Calculated properties

At the DFT (PBEsol) level, the point defect Sb_{Co} in Co1 O4 Rh2 [I41/amd, tetragonal] (1 out of 4) shows a substitution energy of 0.93 eV.
At the PBE+D3(BJ) level, the point defect Sb_{Ge} in ordered Ge0.2Si0.8C [I-4, tetragonal] (1 out of 4) (remark: doubtful: it includes the strain energy of another functional's geometry) shows a substitution energy of 3.11 eV.
At the r2SCAN meta-GGA level, a rock-salt CsCl(0 0 1) slab [Fm-3m, cubic] (3.5-Å-thick slab) shows a calculated smallest direct gap of 5.199 eV. Experiment gives bulk CsCl (Pm-3m) a band gap of 8.0 eV.
At the DFT (PBE) level, the neutral point defect Pt_{Au} (next to 6 Au, 4 Pd and 2 Pt) in Au2 Pd1 Pt1 [P2/m, monoclinic] (pure-element reservoirs, 32-atom supercell) shows a formation energy of 0.33 eV.
According to DFT (PBEsol), the point defect Mg_{Ga} (site 2 of 4) in Ga2 In1 N3 [P3m1, trigonal] (dopant: Mg, 25%) has a lattice constant a of 3.304 Å, a lattice constant c of 16.45 Å, a mean distance from the doped site to its 4 nearest neighbours of 2.072 Å and a change in volume per atom of 2.038 %.
According to DFT-LDA, Cd1 Pb4 S1 Te4 [R3m, rhombohedral] has a hole mass (harmonic mean over directions) of 0.222 m_e.
At the DFT (PBE) level, a Cd1 Pb1 Te2(11-20) slab [R-3m, rhombohedral] (4.5-Å-thick slab) shows an ionization energy of 4.94 eV.
At the PET-OMAD-S (machine-learned potential) level, ordered Cd0.8Hg0.2S [I-4m2, tetragonal] shows a shear modulus (Hill average) of 16.18 GPa, a Young's modulus (Hill average) of 44.54 GPa, an elastic constant C11 of 87.41 GPa, an elastic constant C12 of 38.57 GPa, an elastic constant C13 of 54.04 GPa and an elastic constant C33 of 71.14 GPa.